Simulation summary

gaseous Hf(OSiF(OSiH3)2)(CH3)Cp2 by ωB97X-D3(BJ) -> dipole moment μ 3.62 D
gaseous Al(CH2CHCH2)(N(CH3)2)2 by PBE0-D3(BJ) -> dipole moment μ 0.99 D, HOMO energy level -5.93 eV, calculated H-L gap 5.62 eV, vibrational energy at 0 K 616.2 kJ/mol, molar entropy in the standard state at 298 K 500 J/(mol K)
gaseous IrOF3, name: trifluorooxoiridium by ωB97M-V without VV10//ωB97X-D3(BJ) -> μ 1.86 D
gaseous W(CF3)Cl5, name: pentachloro(trifluoromethyl)tungsten by ωB97M-V without VV10//ωB97X-D3(BJ) -> μ 1.49 D
isolated system of one neutral silver atom and one neutral antimony atom, lowest electronic state located, positive if the negative end points away from Sb by scalar-relativistic r²SCAN -> dipole moment with the atoms 0.8 Å apart 1.69 D, dipole moment with the atoms 0.9 Å apart 1.75 D, dipole moment with the atoms 1 Å apart 0.90 D, dipole moment with the atoms 1.1 Å apart -0.88 D, dipole moment with the atoms 1.2 Å apart 0.43 D, dipole moment with the atoms 1.3 Å apart -0.06 D
isolated system of one neutral neon atom and one neutral germanium atom, lowest electronic state located, positive if the negative end points away from Ge by scalar-relativistic r²SCAN -> dipole moment with the atoms 0.15 Å apart -6.27 D, dipole moment with the atoms 0.2 Å apart -5.79 D, dipole moment with the atoms 0.25 Å apart -4.03 D, dipole moment with the atoms 0.3 Å apart -2.86 D, dipole moment with the atoms 0.35 Å apart -1.82 D, dipole moment with the atoms 0.4 Å apart -0.32 D
gaseous Rh(CH2CHCH2)3 by ωB97X-D3(BJ) -> dipole moment μ 0.42 D
gaseous SnCl2(NMe3), name: dichloro(trimethylamine)tin by ωB97M-V without VV10//ωB97X-D3(BJ) -> μ 6.12 D
gaseous Cu(hfac)2(C2H4), hfac: hexafluoroacetylacetonato by PBE0-D3(BJ) -> electric dipole moment 1.02 D, HOMO energy level -8.01 eV, calculated H-L gap 4.76 eV, zero-point vibrational correction 493.8 kJ/mol, molar entropy under standard conditions of pressure, 298 K 809 J/(mol K), strongest IR band position (harmonic) 1240 cm^-1
gaseous FeCl2(CO)2, name: dicarbonyldichloroiron by ωB97M-V without VV10//ωB97X-D3(BJ) -> μ 4.00 D
gaseous Sn(C8H15N2)2 (C8H15N2 has SMILES CC(C)(C)N=C1CCC[N-]1), from the crystal with space group P21/c, 4 formula units per primitive cell by rev-vdW-DF2 -> dipole moment μ 1.86 D, average Sn–N bond length 2.318 Å
isolated system of one neutral aluminum atom and one neutral silver atom, lowest electronic state located, positive if the negative end points away from Ag by scalar-relativistic r²SCAN -> dipole moment with the atoms 1.1 Å apart -0.33 D, dipole moment with the atoms 1.2 Å apart -0.35 D, dipole moment with the atoms 1.3 Å apart -0.26 D, dipole moment with the atoms 1.4 Å apart -0.14 D, dipole moment with the atoms 1.5 Å apart -0.56 D, dipole moment with the atoms 1.6 Å apart -0.35 D
an isolated pair of neutral C and Mg atoms, lowest electronic state found, positive if the Mg end is positive by scalar-relativistic r²SCAN -> dipole moment with the atoms 1.3 Å apart 3.40 D, dipole moment with the atoms 1.4 Å apart 1.35 D, dipole moment with the atoms 1.5 Å apart 1.58 D, dipole moment with the atoms 1.6 Å apart 1.85 D, dipole moment with the atoms 1.8 Å apart 2.41 D, dipole moment with the atoms 2 Å apart 2.99 D
gaseous SiH(CH3)3 by PBE0-D3(BJ) -> dipole moment μ 0.59 D, HOMO energy level -8.54 eV, calculated H-L gap 8.36 eV, vibrational energy at 0 K 311.5 kJ/mol, molar entropy in the standard state at 298 K 331 J/(mol K)
isolated system of one neutral argon atom and one neutral niobium atom, lowest electronic state located, positive if the negative end points away from Nb by scalar-relativistic r²SCAN -> dipole moment with the atoms 1.2 Å apart 0.35 D, dipole moment with the atoms 1.3 Å apart 0.30 D, dipole moment with the atoms 1.4 Å apart 0.06 D, dipole moment with the atoms 1.5 Å apart -0.27 D, dipole moment with the atoms 1.6 Å apart -0.59 D, dipole moment with the atoms 1.8 Å apart -1.08 D
isolated system of one neutral indium atom and one neutral tungsten atom, lowest electronic state located, positive if the negative end points away from W by scalar-relativistic r²SCAN -> dipole moment with the atoms 2.6 Å apart 0.29 D
gaseous LaI2(OH), name: hydroxodiiodolanthanum by ωB97M-V without VV10//ωB97X-D3(BJ) -> μ 3.76 D
gaseous Ta(tBu)F4 by PBE0-D3(BJ) -> electric dipole moment 2.72 D, HOMO energy level -8.17 eV, calculated H-L gap 6.09 eV, zero-point vibrational correction 340.3 kJ/mol, molar entropy under standard conditions of pressure, 298 K 462 J/(mol K), strongest IR band position (harmonic) 644 cm^-1
gaseous Pd(C8H5F3NO)2 (C8H5F3NO has SMILES [O-]C(=Cc1ccccn1)C(F)(F)F), from the crystal with space group P-1, 2 formula units per primitive cell by rev-vdW-DF2 -> dipole moment μ 0.00 D, average Pd–O bond length 1.988 Å, average Pd–N bond length 2.063 Å
isolated system of one neutral zinc atom and one neutral osmium atom, lowest electronic state located, positive if the negative end points away from Os by scalar-relativistic r²SCAN -> dipole moment with the atoms 0.8 Å apart 4.19 D, dipole moment with the atoms 0.9 Å apart 3.98 D, dipole moment with the atoms 1 Å apart 3.54 D, dipole moment with the atoms 1.1 Å apart 3.00 D, dipole moment with the atoms 1.2 Å apart 2.45 D, dipole moment with the atoms 1.3 Å apart 1.96 D
gaseous MoO2Cl2(NH3) by PBE0-D3(BJ) -> electric dipole moment 5.29 D, HOMO energy level -8.72 eV, calculated H-L gap 5.40 eV, zero-point vibrational correction 128.3 kJ/mol, molar entropy under standard conditions of pressure, 298 K 389 J/(mol K), strongest IR band position (harmonic) 1009 cm^-1
gaseous BMe3, name: trimethylborane by ωB97M-V without VV10//ωB97X-D3(BJ) -> μ 0.00 D
gaseous Ir(SiH2Cl)(acac)Cl, acac: acetylacetonate by ωB97X-D3(BJ) -> dipole moment μ 5.79 D
an isolated pair of neutral Cr and La atoms, lowest electronic state found, positive if the La end is positive by scalar-relativistic r²SCAN -> dipole moment with the atoms 1.3 Å apart 1.06 D, dipole moment with the atoms 1.4 Å apart 1.07 D, dipole moment with the atoms 1.5 Å apart 1.06 D, dipole moment with the atoms 1.6 Å apart 1.19 D, dipole moment with the atoms 1.8 Å apart 4.12 D, dipole moment with the atoms 2 Å apart 4.23 D
isolated system of one neutral calcium atom and one neutral iron atom, lowest electronic state located, positive if the negative end points away from Fe by scalar-relativistic r²SCAN -> dipole moment with the atoms 1.8 Å apart -4.74 D, dipole moment with the atoms 2 Å apart -4.35 D, dipole moment with the atoms 2.2 Å apart -0.34 D
isolated system of one neutral germanium atom and one neutral zirconium atom, lowest electronic state located, positive if the negative end points away from Zr by scalar-relativistic r²SCAN -> dipole moment with the atoms 2.2 Å apart 3.05 D
gaseous GeMe3(OSiH3), name: trimethyl(siloxy)germane by ωB97M-V without VV10//ωB97X-D3(BJ) -> μ 2.15 D
isolated system of one neutral beryllium atom and one neutral lutetium atom, lowest electronic state located, positive if the negative end points away from Lu by scalar-relativistic r²SCAN -> dipole moment with the atoms 0.15 Å apart 0.15 D, dipole moment with the atoms 0.2 Å apart 0.11 D, dipole moment with the atoms 0.25 Å apart 0.18 D, dipole moment with the atoms 0.3 Å apart 0.29 D, dipole moment with the atoms 0.35 Å apart 0.97 D, dipole moment with the atoms 0.4 Å apart 0.61 D
gaseous ScI by PBE0-D3(BJ) (remark: a ground state's spin is unsure) -> electric dipole moment 3.99 D, HOMO energy level -4.96 eV, calculated H-L gap 2.73 eV, zero-point vibrational correction 1.6 kJ/mol, molar entropy under standard conditions of pressure, 298 K 254 J/(mol K), strongest IR band position (harmonic) 263 cm^-1
gaseous Al(O)Me, name: methyloxoaluminium by ωB97M-V without VV10//ωB97X-D3(BJ) -> μ 6.04 D
gaseous SnCl4(SMe2) by PBE0-D3(BJ) -> electric dipole moment 6.29 D, HOMO energy level -8.15 eV, calculated H-L gap 5.30 eV, zero-point vibrational correction 216.8 kJ/mol, molar entropy under standard conditions of pressure, 298 K 495 J/(mol K), strongest IR band position (harmonic) 367 cm^-1
gaseous HfCp2H2, name: bis(cyclopentadienyl)dihydridohafnium by ωB97M-V without VV10//ωB97X-D3(BJ) -> μ 2.44 D